Calculated properties

We ran DFT-HSE06 on SrZrO3 (space group Pnma) (+2% biaxial strain in the (001) plane, other dimensions held) and found that its calculated band gap E_g is 5.1 eV.